First-principles data

hybrid DFT (HSE06) gives F on O's site in amorphous In-Ga-Zn oxide (In:Ga:Zn = 2:1:3) (at an O site originally bonded to Zn at 1.85 Å, Zn at 2.10 Å, In at 2.15 Å, Fermi level at the conduction band minimum, against ½F2 and ½O2) (remark: a learned potential made the glass; not checked against measurements; one site in one model; includes a lasting rearrangement of the glass) a defect formation energy E^f[X^q] for q = -1 of 0.49 eV. r²SCAN+rVV10//rev-vdW-DF2 predicts that incoming H atom adsorbed on Mo(110) with 24.0 B per nm² already on the surface (1.75 nm² of surface per periodic cell) (remark: the same calculation in rev-vdW-DF2 missed its lab check on clean surfaces; the search may have missed a lower arrangement of the layer) has a reaction energy of formation from gaseous H2 of -0.75 eV.